{"compound": "β-gallium oxide", "system": "Ga-site Ca neighboring Ga-site Zr (Ca_Ga–Zr_Ga), lowest-energy configuration for each charge state", "method": "DD-r2SCAN", "remark": "the supercell may bias an open shell's anisotropy; not checked against measurements", "P_min (q = +1, EF at VBM), lowest principal value of the elastic dipole tensor Pij (P > 0 for expansion) [eV]": 23.4, "intermediate principal value of the elastic dipole tensor (positive = expansive) for charge state +1, Fermi level at the VBM [eV]": 27.8, "largest eigenvalue of the defect force-dipole tensor at charge +1, with the Fermi level at the valence band edge (positive when the defect expands the lattice) [eV]": 31.2}
{"compound": "α-gallium nitride", "system": "Ga-site Li neighboring a H interstitial defect (Li_Ga–H_i), lowest-energy configuration for each charge state", "method": "HSEsol", "remark": "not checked against measurements", "minimum principal component of the elastic dipole tensor for q = 0 (positive = expansive) [eV]": 3.7, "median of the three elastic dipole tensor eigenvalues for the defect with charge 0 (positive when the crystal tends to expand) [eV]": 6.5, "maximum eigenvalue of the elastic dipole tensor Pij for q = 0 (positive = expansive) [eV]": 7.4}
{"compound": "hcp cobalt", "space_group": "P63/mmc, hexagonal", "system": "substitutional vanadium atom neighboring the vacancy, most stable configuration on the diffusion path", "method": "RPBE", "remark": "a rival form or path lies close; this method missed its lab check", "lowest principal elastic dipole moment (positive sign: defect expands the lattice) [eV]": -3.4, "middle principal value of the elastic dipole tensor Pij (positive = expands the crystal) [eV]": -2.7, "largest principal value of the elastic dipole tensor (positive for lattice expansion) [eV]": -0.9}
{"compound": "hexagonal germanium dioxide", "system": "O-site F neighboring Ge-site Y (F_O–Y_Ge), lowest-energy configuration for each charge state", "method": "DD-r2SCAN", "remark": "not checked against measurements", "P_min (q = -2, EF at VBM), lowest principal value of the elastic dipole tensor Pij (P > 0 for expansion) [eV]": 2.4, "intermediate principal value of the elastic dipole tensor (positive = expansive) for charge state -2, Fermi level at the VBM [eV]": 2.8, "largest eigenvalue of the defect force-dipole tensor at charge -2, with the Fermi level at the valence band edge (positive when the defect expands the lattice) [eV]": 11.4}
{"compound": "monoclinic zirconia", "system": "Zr-site Al neighboring O-site N (Al_Zr–N_O), lowest-energy configuration for each charge state", "method": "DD-r2SCAN", "remark": "not checked against measurements", "P_min (q = +2, EF at VBM), lowest principal value of the elastic dipole tensor Pij (P > 0 for expansion) [eV]": -8.2, "intermediate principal value of the elastic dipole tensor (positive = expansive) for charge state +2, Fermi level at the VBM [eV]": -0.4, "largest eigenvalue of the defect force-dipole tensor at charge +2, with the Fermi level at the valence band edge (positive when the defect expands the lattice) [eV]": 2.1}
{"compound": "alpha-quartz silica", "space_group": "P3221, trigonal", "system": "O-site F neighboring Si-site Ge (F_O–Ge_Si), lowest-energy configuration for each charge state", "method": "DD-r2SCAN", "remark": "the supercell may bias an open shell's anisotropy; not checked against measurements", "minimum principal component of the elastic dipole tensor for q = 0 (positive = expansive) [eV]": 2.3, "median of the three elastic dipole tensor eigenvalues for the defect with charge 0 (positive when the crystal tends to expand) [eV]": 4.3, "maximum eigenvalue of the elastic dipole tensor Pij for q = 0 (positive = expansive) [eV]": 7.6}
{"compound": "cubic indium phosphide", "space_group": "F-43m, cubic", "system": "In-site Fe neighboring an In monovacancy (Fe_In–V_In), most stable configuration on the diffusion path", "method": "DFT (r2SCAN)", "remark": "a rival form or path lies close; this method missed its lab check", "P_min (q = -3, EF at VBM), lowest principal value of the elastic dipole tensor Pij (P > 0 for expansion) [eV]": -13.4, "intermediate principal value of the elastic dipole tensor (positive = expansive) for charge state -3, Fermi level at the VBM [eV]": -12.8, "largest eigenvalue of the defect force-dipole tensor at charge -3, with the Fermi level at the valence band edge (positive when the defect expands the lattice) [eV]": -12.6}
{"compound": "α-Al2O3", "space_group": "R-3c", "system": "F on O's site next to Hf on Al's site, in its lowest form at each charge", "method": "hybrid DFT (HSE06)", "remark": "the supercell may bias an open shell's anisotropy; not checked against measurements", "P_min (q = +1, EF at VBM), lowest principal value of the elastic dipole tensor Pij (P > 0 for expansion) [eV]": 12.5, "intermediate principal value of the elastic dipole tensor (positive = expansive) for charge state +1, Fermi level at the VBM [eV]": 18.1, "largest eigenvalue of the defect force-dipole tensor at charge +1, with the Fermi level at the valence band edge (positive when the defect expands the lattice) [eV]": 34.7}
{"compound": "hexagonal La2O3", "space_group": "P-3m1", "system": "Ge on La's site next to Hf on La's site, in its lowest form at each charge", "method": "DFT (r2SCAN)", "remark": "not checked against measurements", "P_min (q = +2, EF at VBM), lowest principal value of the elastic dipole tensor Pij (P > 0 for expansion) [eV]": -20.8, "intermediate principal value of the elastic dipole tensor (positive = expansive) for charge state +2, Fermi level at the VBM [eV]": -17.1, "largest eigenvalue of the defect force-dipole tensor at charge +2, with the Fermi level at the valence band edge (positive when the defect expands the lattice) [eV]": 4.5}
{"compound": "diamond (carbon)", "system": "substitutional Mg atom neighboring a substitutional S atom (Mg_C–S_C), lowest-energy configuration for each charge state", "method": "hybrid DFT (HSE06)", "P_min (q = +1, EF at VBM), lowest principal value of the elastic dipole tensor Pij (P > 0 for expansion) [eV]": 16.8, "intermediate principal value of the elastic dipole tensor (positive = expansive) for charge state +1, Fermi level at the VBM [eV]": 58.8, "largest eigenvalue of the defect force-dipole tensor at charge +1, with the Fermi level at the valence band edge (positive when the defect expands the lattice) [eV]": 58.8}
{"compound": "zincblende zinc sulfide", "system": "Zn-site Au (Au_Zn), lowest-energy configuration for each charge state", "method": "DFT (r2SCAN)", "remark": "not checked against measurements", "minimum principal component of the elastic dipole tensor for q = 0 (positive = expansive) [eV]": 0.3, "median of the three elastic dipole tensor eigenvalues for the defect with charge 0 (positive when the crystal tends to expand) [eV]": 3.0, "maximum eigenvalue of the elastic dipole tensor Pij for q = 0 (positive = expansive) [eV]": 5.0}
{"compound": "zincite (zinc oxide)", "system": "Zn-site In neighboring a Zn monovacancy (In_Zn–V_Zn), lowest-energy configuration for each charge state", "method": "HSEsol", "remark": "not checked against measurements", "P_min (q = +1, EF at VBM), lowest principal value of the elastic dipole tensor Pij (P > 0 for expansion) [eV]": 5.7, "intermediate principal value of the elastic dipole tensor (positive = expansive) for charge state +1, Fermi level at the VBM [eV]": 11.3, "largest eigenvalue of the defect force-dipole tensor at charge +1, with the Fermi level at the valence band edge (positive when the defect expands the lattice) [eV]": 11.5}
{"compound": "zincblende gallium arsenide", "system": "As antisite on the Ga site neighboring Ga-site Zn (As_Ga–Zn_Ga), lowest-energy configuration for each charge state", "method": "hybrid DFT (HSE06)", "P_min (q = +1, EF at VBM), lowest principal value of the elastic dipole tensor Pij (P > 0 for expansion) [eV]": 1.5, "intermediate principal value of the elastic dipole tensor (positive = expansive) for charge state +1, Fermi level at the VBM [eV]": 1.7, "largest eigenvalue of the defect force-dipole tensor at charge +1, with the Fermi level at the valence band edge (positive when the defect expands the lattice) [eV]": 1.8}
{"compound": "rhombohedral perovskite lanthanum aluminate", "system": "Al-site Hf neighboring an O monovacancy (Hf_Al–V_O), lowest-energy configuration for each charge state", "method": "DD-r2SCAN", "remark": "rough, as the host's stress is far from linear; the supercell may bias an open shell's anisotropy; not checked against measurements", "minimum principal component of the elastic dipole tensor for q = 0 (positive = expansive) [eV]": 14.1, "median of the three elastic dipole tensor eigenvalues for the defect with charge 0 (positive when the crystal tends to expand) [eV]": 14.4, "maximum eigenvalue of the elastic dipole tensor Pij for q = 0 (positive = expansive) [eV]": 21.4}
{"compound": "hafnium silicate", "space_group": "I41/amd, tetragonal", "system": "Hf-site La neighboring a H interstitial defect (La_Hf–H_i), lowest-energy configuration for each charge state", "method": "DFT (r2SCAN)", "remark": "not checked against measurements", "minimum principal component of the elastic dipole tensor for q = 0 (positive = expansive) [eV]": 24.8, "median of the three elastic dipole tensor eigenvalues for the defect with charge 0 (positive when the crystal tends to expand) [eV]": 27.4, "maximum eigenvalue of the elastic dipole tensor Pij for q = 0 (positive = expansive) [eV]": 32.4}
{"compound": "α-germanium", "system": "substitutional In atom neighboring a substitutional S atom (In_Ge–S_Ge), lowest-energy configuration for each charge state", "method": "DFT (r2SCAN)", "P_min (q = -1, EF at VBM), lowest principal value of the elastic dipole tensor Pij (P > 0 for expansion) [eV]": 0.5, "intermediate principal value of the elastic dipole tensor (positive = expansive) for charge state -1, Fermi level at the VBM [eV]": 3.2, "largest eigenvalue of the defect force-dipole tensor at charge -1, with the Fermi level at the valence band edge (positive when the defect expands the lattice) [eV]": 14.4}
{"compound": "4H-silicon carbide", "system": "Si-site Ga neighboring C-site N (Ga_Si–N_C), lowest-energy configuration for each charge state", "method": "DFT (r2SCAN)", "remark": "not checked against measurements", "minimum principal component of the elastic dipole tensor for q = 0 (positive = expansive) [eV]": 1.9, "median of the three elastic dipole tensor eigenvalues for the defect with charge 0 (positive when the crystal tends to expand) [eV]": 1.9, "maximum eigenvalue of the elastic dipole tensor Pij for q = 0 (positive = expansive) [eV]": 2.2}
{"compound": "sinoite (disilicon dinitride oxide)", "system": "Ar interstitial defect (Ar_i), most stable configuration on the diffusion path", "method": "hybrid DFT (HSE06)", "remark": "not checked against measurements", "minimum principal component of the elastic dipole tensor for q = 0 (positive = expansive) [eV]": 9.6, "median of the three elastic dipole tensor eigenvalues for the defect with charge 0 (positive when the crystal tends to expand) [eV]": 11.6, "maximum eigenvalue of the elastic dipole tensor Pij for q = 0 (positive = expansive) [eV]": 14.4}
{"compound": "monoclinic hafnium oxide", "system": "Hf-site Mg neighboring Hf-site Ti (Mg_Hf–Ti_Hf), lowest-energy configuration for each charge state", "method": "DFT (r2SCAN)", "remark": "not checked against measurements", "P_min (q = -2, EF at VBM), lowest principal value of the elastic dipole tensor Pij (P > 0 for expansion) [eV]": -10.8, "intermediate principal value of the elastic dipole tensor (positive = expansive) for charge state -2, Fermi level at the VBM [eV]": -4.0, "largest eigenvalue of the defect force-dipole tensor at charge -2, with the Fermi level at the valence band edge (positive when the defect expands the lattice) [eV]": 1.5}
{"compound": "bixbyite indium oxide", "system": "In-site Zn neighboring In-site Zn (Zn_In–Zn_In), lowest-energy configuration for each charge state", "method": "DFT (r2SCAN)", "remark": "the pair may not be bound; not checked against measurements", "P_min (q = -2, EF at VBM), lowest principal value of the elastic dipole tensor Pij (P > 0 for expansion) [eV]": -7.6, "intermediate principal value of the elastic dipole tensor (positive = expansive) for charge state -2, Fermi level at the VBM [eV]": -6.8, "largest eigenvalue of the defect force-dipole tensor at charge -2, with the Fermi level at the valence band edge (positive when the defect expands the lattice) [eV]": -6.0}
{"compound": "C-type scandium oxide", "system": "Cl interstitial defect (Cl_i), most stable configuration on the diffusion path", "method": "DFT (r2SCAN)", "remark": "a rival form or path lies close; not checked against measurements", "P_min (q = +1, EF at VBM), lowest principal value of the elastic dipole tensor Pij (P > 0 for expansion) [eV]": 13.9, "intermediate principal value of the elastic dipole tensor (positive = expansive) for charge state +1, Fermi level at the VBM [eV]": 21.4, "largest eigenvalue of the defect force-dipole tensor at charge +1, with the Fermi level at the valence band edge (positive when the defect expands the lattice) [eV]": 31.7}
{"compound": "Cu2O", "space_group": "Pn-3m", "system": "N on O's site next to N on O's site, in its lowest form at each charge", "method": "DD-r2SCAN", "remark": "the spin is unsure; the supercell may bias an open shell's anisotropy; not checked against measurements", "P_min (q = +1, EF at VBM), lowest principal value of the elastic dipole tensor Pij (P > 0 for expansion) [eV]": -3.9, "intermediate principal value of the elastic dipole tensor (positive = expansive) for charge state +1, Fermi level at the VBM [eV]": -2.3, "largest eigenvalue of the defect force-dipole tensor at charge +1, with the Fermi level at the valence band edge (positive when the defect expands the lattice) [eV]": -0.1}
{"compound": "wurtzite aluminum nitride", "space_group": "P63mc, hexagonal", "system": "Al-site Ca neighboring Al-site Li (Ca_Al–Li_Al), lowest-energy configuration for each charge state", "method": "DFT (r2SCAN)", "remark": "the pair may not be bound; not checked against measurements", "P_min (q = -3, EF at VBM), lowest principal value of the elastic dipole tensor Pij (P > 0 for expansion) [eV]": -3.9, "intermediate principal value of the elastic dipole tensor (positive = expansive) for charge state -3, Fermi level at the VBM [eV]": 35.7, "largest eigenvalue of the defect force-dipole tensor at charge -3, with the Fermi level at the valence band edge (positive when the defect expands the lattice) [eV]": 35.8}
{"compound": "diamond cubic Si", "space_group": "Fd-3m", "system": "Al on Si's site next to Zn on Si's site, in its lowest form at each charge", "method": "DD-r2SCAN", "P_min (q = -1, EF at VBM), lowest principal value of the elastic dipole tensor Pij (P > 0 for expansion) [eV]": -5.1, "intermediate principal value of the elastic dipole tensor (positive = expansive) for charge state -1, Fermi level at the VBM [eV]": 9.3, "largest eigenvalue of the defect force-dipole tensor at charge -1, with the Fermi level at the valence band edge (positive when the defect expands the lattice) [eV]": 9.3}